Calculated properties

formula & case & functional & remark & result \\
\hline
adsorbate-free Y$_2$O$_3$(111) (bixbyite) & ligand transfer O* + PCl3 → O-PCl2* + Cl*, which hands Cl to a top Y atom (originally bonded to 5 O), 1.94 nm² supercell & r2SCAN+rVV10 & - & ZPE(TS) − ZPE(adsorbed state) -0.01 eV; ΔZPE of the transition state relative to the separated reactants 0.01 eV; ZPE correction to the adsorption energy before reaction 0.03 eV \\
bare Ir(111) surface & reaction SiMe3(NMe2) → SiMe3* + NMe2* (dissociative adsorption), 1.02 nm² supercell & r2SCAN+rVV10 & a structure isn't fully relaxed & change in activation energy on including ZPE, with the adsorbed state as the initial state -0.04 eV; ZPE(TS) − ZPE(separated reactants) -0.06 eV; ZPE correction to the adsorption energy of the unreacted adsorbed state -0.02 eV; zero-point energy correction to the reaction energy from the separated reactants to the product -0.04 eV \\
β-Si3N4(0001) with 6.0 NH2 and 6.0 NH per nm² & reaction N-SiH2Cl* + H → N-SiH2* + HCl (ligand's removal by a hydrogen atom; following N-H* + SiH2Cl2 → N-SiH2Cl* + HCl; the grafted Si is bonded to one NH of the surface), 1.50 nm² cell & r2SCAN+rVV10 & - & change in activation energy on including ZPE, with the adsorbed state as the initial state 0.00 eV; ZPE(TS) − ZPE(separated reactants) 0.05 eV; ZPE correction to the adsorption energy of the unreacted adsorbed state 0.05 eV; ΔE$_{ZPE}$ of the overall reaction, from separated reactants to separated products 0.08 eV \\
otherwise clean InN(10$\bar{1}$0) surface & reaction GeH4(g) + NH2* → NH(GeH3)* + H2(g) (exchange with a surface group; the two bonds swap partners) at a surface In atom, H on an adjacent N, 1.61 nm² surface cell & r2SCAN+rVV10 & the surface rearranged as it relaxed & zero-point-energy correction to E$_a$ (intermediate as reference) -0.12 eV; ZPE(TS) − ZPE(separated reactants) -0.09 eV; ZPE correction to the adsorption energy of the unreacted adsorbed state 0.03 eV; ΔE$_{ZPE}$ of the overall reaction, from separated reactants to separated products -0.19 eV \\
α-AlF$_3$(01$\bar{1}$2) at the hexacoordinated surface site & ligand transfer F* + AlCl(CH3)2 → CH3* + AlFCl(CH3), which hands CH3 to a top Al atom (originally bonded to 6 F; already with 2 CH3 in place of as many F), 1.92 nm² supercell & r2SCAN+rVV10 & other bonds change too & ZPE(TS) − ZPE(adsorbed state) 0.01 eV; ΔZPE of the transition state relative to the separated reactants 0.04 eV; zero-point contribution to the reaction energy with reactants and products both at infinite separation 0.05 eV \\
α-cristobalite SiO$_2$(101) with a single-silanol density of 4.9 nm⁻² & reaction O-H* + GeCl4 + MeNH2 → O-GeCl3* + MeNH2·HCl (first ligand exchange), cell area 1.63 nm² & r2SCAN+rVV10 & - & change in zero-point energy from the adsorbed initial state to the transition state 0.02 eV; ΔZPE (separated reactants → transition state) 0.12 eV; zero-point correction to the co-adsorption energy of both molecules before reaction 0.10 eV; zero-point contribution to the reaction energy, with reactants and products each at infinite separation -0.03 eV \\
bare Ni(111) surface & etch step CH3Cl(g) → CH3 (on 3 Ni) + Cl (on 3 Ni) (CH3Cl breaking its C-Cl bond), 0.83 nm² supercell & r2SCAN+rVV10 & - & ZPE(TS) − ZPE(adsorbed state) -0.10 eV; ΔZPE of the transition state relative to the separated reactants -0.07 eV; ZPE correction to the adsorption energy before reaction 0.03 eV; zero-point energy correction to the reaction energy, from separated reactants to product -0.08 eV \\
hydrogen-terminated Ge(111) surface & reaction SiCl2(g) + H* → SiHCl2* (insertion in a surface bond) at a surface Ge atom, 1.25 nm² supercell & r2SCAN+rVV10 & - & change in activation energy on including ZPE, with the adsorbed state as the initial state 0.00 eV; ZPE(TS) − ZPE(separated reactants) 0.00 eV; ZPE correction to the adsorption energy of the unreacted adsorbed state 0.00 eV; zero-point energy correction to the reaction energy from the separated reactants to the product 0.08 eV \\
Ti(0001) with 0.8 I per nm² on its terrace & etch step *TiI3 + *I → TiI4(g) (the Ti is an adatom, and takes I from the terrace), 1.19 nm² cell & r2SCAN+rVV10 & r2SCAN+rVV10's magnetism here may be an artefact & ZPE correction to E$_a$ -0.01 eV; zero-point contribution to ΔE$_{rxn}$ to the separated products 0.00 eV \\
adsorbate-free InP(110) & reaction Mg(C5H5)2(g) → MgC5H5* + C5H5* (dissociative adsorption; MgC5H5 goes to the In atom and C5H5 to the P atom) at two top atoms that face each other across a trough (bare In and bare P), 1.47 nm² supercell & r2SCAN+rVV10 & - & zero-point-energy correction to E$_a$ (intermediate as reference) -0.02 eV; ZPE(TS) − ZPE(separated reactants) -0.02 eV; ZPE correction to the adsorption energy of the unreacted adsorbed state 0.00 eV; zero-point energy correction to the reaction energy from the separated reactants to the product 0.00 eV \\
Cl-terminated Si$_{0.5}$Ge$_{0.5}$(100)-(2×1) with one Cl per dimer atom & etch step (*Si)2SiCl2 + HCl(g) → (*Si)SiCl3 + *SiH (HCl breaking the Si-Si back bond; once the site has reacted with 1 HCl), target Si starting with two Si–Cl bonds (2.06, 2.07 Å) and two Si–Si bonds (2.36, 2.38 Å), 2.38 Å bond severed, in-plane cell area 1.22 nm² & r2SCAN+rVV10 & includes the strain of a crowded layer; one random arrangement of the alloy; other bonds change too & ΔE$_{ZPE}$, adsorbed reactant to TS -0.06 eV; ΔZPE (separated reactants → TS) -0.05 eV; ZPE correction to the reaction energy (separated reactants → product) 0.02 eV \\
otherwise clean GaAs(110) surface & reaction H* + H* → H2(g) (recombinative desorption) at two bonded surface atoms (In-H and As-H), 1.35 nm² supercell & r2SCAN+rVV10 & - & ΔE$_{ZPE}$ of activation -0.08 eV; ZPE(separated products) − ZPE(initial state) -0.09 eV \\
bare m-WO$_3$(001) surface & etch step Cl2(g) → Cl (on 1 O) + Cl (on 1 W) (Cl2 breaking its Cl-Cl bond), 1.08 nm² supercell & r2SCAN+rVV10 & - & ZPE(TS) − ZPE(adsorbed state) -0.01 eV; ΔZPE of the transition state relative to the separated reactants 0.02 eV; ZPE correction to the adsorption energy before reaction 0.02 eV; zero-point energy correction to the reaction energy, from separated reactants to product 0.04 eV \\
bare Re(0001) surface & etch step CH3F(g) → CH3 (on 3 Re) + F (on 3 Re) (CH3F breaking its C-F bond), 1.05 nm² supercell & r2SCAN+rVV10 & - & ZPE(TS) − ZPE(adsorbed state) -0.14 eV; ΔZPE of the transition state relative to the separated reactants -0.10 eV; ZPE correction to the adsorption energy before reaction 0.04 eV; zero-point energy correction to the reaction energy, from separated reactants to product -0.09 eV \\
hydroxylated bixbyite In$_2$O$_3$(111) with 3.4 bridging OH/nm² & reaction O-H* + InMe2(OiPr) → O-InMe(OiPr)* + CH4 (first ligand exchange), 1.78 nm² supercell & r2SCAN+rVV10 & - & change in activation energy on including ZPE, with the adsorbed state as the initial state -0.14 eV; ZPE(TS) − ZPE(separated reactants) -0.07 eV; ZPE correction to the adsorption energy of the unreacted adsorbed state 0.07 eV; ΔE$_{ZPE}$ of the overall reaction, from separated reactants to separated products 0.00 eV \\
LaF3(0001) & ligand transfer F* + Ga(NMe2)3 → NMe2* + GaF(NMe2)2, which hands NMe2 to a top La atom (originally bonded to 9 F), 1.33 nm² cell & r2SCAN+rVV10 & - & ZPE(TS) − ZPE(adsorbed state) -0.07 eV; ΔZPE of the transition state relative to the separated reactants -0.02 eV; ZPE correction to the adsorption energy before reaction 0.05 eV; zero-point contribution to the reaction energy with reactants and products both at infinite separation -0.02 eV \\
bare InAs(110) surface & etch step (*As)2(*AsBr)InBr → the surface without it + InBr(g) (InBr leaving; once the site has reacted with 1 Br2), 1.57 nm² supercell & r2SCAN+rVV10 & the saddle covers only part of the step & ZPE correction to E$_a$ -0.03 eV \\
hydroxylated monoclinic-phase ZrO$_2$($\bar{1}$11) slab with 2.3 on-top OH, 2.3 bridging OH and 2.3 H$_2$O per nm² & reaction O-H* + InMe3 → O-InMe2* + CH4 (first ligand exchange), 1.33 nm² supercell & r2SCAN+rVV10 & other bonds change too & change in activation energy on including ZPE, with the adsorbed state as the initial state -0.12 eV; ZPE correction to the adsorption energy of the unreacted adsorbed state 0.06 eV \\
aminated monoclinic HfO$_2$(001) surface carrying 3.8 μ-NH$_2$ and 3.8 μ-OH groups per nm² & etch step *Hf + *OH + HF(g) + NH3(g) → *Hf-F + H2O(g) + NH3(g) (HF turning OH into H2O, with NH3 as the proton's relay), 1.06 nm² supercell & r2SCAN+rVV10 & the path doesn't form the gaseous product; the surface is metastable, as it has a lower form & ZPE(TS) − ZPE(adsorbed state) -0.07 eV; ΔZPE of the transition state relative to the separated reactants 0.11 eV \\
CuCl(110) & ligand transfer Cl* + BBr3 → Br* + BClBr2, which hands Br to a top Cu atom (originally bonded to 3 Cl), 1.60 nm² supercell & r2SCAN+rVV10 & the whole slab distorted, so it may not be the real surface & ZPE(TS) − ZPE(adsorbed state) 0.00 eV; ΔZPE of the transition state relative to the separated reactants 0.01 eV; ZPE correction to the adsorption energy before reaction 0.01 eV \\
TiN(111), with a full layer of NH in the places of the next N & reaction N-H* + Ti(OiPr)4 → N-Ti(OiPr)3* + iPrOH (first ligand exchange), 0.93 nm² cell & r2SCAN+rVV10 & crowded by its periodic images & change in activation energy on including ZPE, with the adsorbed state as the initial state -0.13 eV; ZPE(TS) − ZPE(separated reactants) -0.10 eV \\
bare Co(0001) surface & reaction WCl4* → WCl3* + Cl* (further dissociation; following WCl5 → WCl4* + Cl*; the grafted W is bonded to four Co of the surface), 0.84 nm² supercell & r2SCAN+rVV10 & - & ΔE$_{ZPE}$ of activation -0.01 eV; zero-point energy correction to the reaction energy 0.00 eV \\
4H-SiC(000-1), with one H on each top C atom & etch step (*Si)3CH + HF(g) → (*Si)3CF + H2(g) (HF replacing H), 0.98 nm² cell & r2SCAN+rVV10 & on the hexagonally stacked one of this polytype's two terraces & ΔE$_{ZPE}$, adsorbed reactant to TS -0.23 eV; ΔZPE (separated reactants → TS) -0.19 eV; zero-point energy correction to the adsorption energy prior to reaction 0.04 eV; ZPE contribution to the overall reaction energy (reactants and products both separated) -0.20 eV \\
anatase TiO$_2$(101) without adsorbates & ligand transfer O* + MoF6 → O-MoF5* + F*, which hands F to a top Ti atom (originally bonded to 5 O), 1.55 nm² supercell & r2SCAN+rVV10 & - & ZPE(TS) − ZPE(adsorbed state) 0.00 eV; ΔZPE of the transition state relative to the separated reactants 0.02 eV; ZPE correction to the adsorption energy before reaction 0.02 eV; zero-point energy correction to the reaction energy, from separated reactants to product 0.03 eV \\
otherwise H-covered diamond(001)-2×1 & reaction NH2* → NH* + H* (decomposition of an adsorbed fragment; the group's H moves to a surface C atom that is bonded to its site) at the two atoms of one dimer (C-NH2 and bare C), 1.01 nm² cell & r2SCAN+rVV10 & - & zero-point correction to the activation barrier, from the start of the path -0.16 eV; zero-point energy correction to the reaction energy -0.05 eV \\
fluorinated ZnO(10$\bar{1}$0) in the wurtzite structure, 11.9×10¹⁴ F/cm² & ligand transfer F* + Zn(acac)2 → acac* + ZnF(acac), which hands acac to a top Zn atom (originally bonded to 4 F and 1 O), 1.34 nm² supercell & r2SCAN+rVV10 & crowded by its periodic images; the saddle may be that of another motion; the surface is metastable, as it has a lower form & ZPE(TS) − ZPE(adsorbed state) -0.01 eV; ΔZPE of the transition state relative to the separated reactants -0.01 eV \\
beta-ZrF$_4$ ($\bar{1}$11) & ligand transfer F* + In(CH3)3 → CH3* + InF(CH3)2, which hands CH3 to a top Zr atom (originally bonded to 6 F), 1.80 nm² supercell & r2SCAN+rVV10 & a ligand has nearly transferred in the adsorbed state; the saddle may be that of another motion & ZPE(TS) − ZPE(adsorbed state) -0.01 eV \\
Ta(110) with 0.8×10¹⁴ cm⁻² Cl adsorbed on the terrace & etch step *TaCl2 + *Cl → TaCl3(g) (the Ta is an adatom, and takes Cl from the terrace), 1.23 nm² supercell & r2SCAN+rVV10 & the saddle may be that of another motion & ZPE correction to E$_a$ -0.01 eV \\